Simulation summary

At the SevenNet-0 (machine-learned potential) level, rhombohedral Cs$_4$TiGeCl$_{12}$ in R$\bar{3}$m shows an enthalpy of formation of -1.7 eV/atom.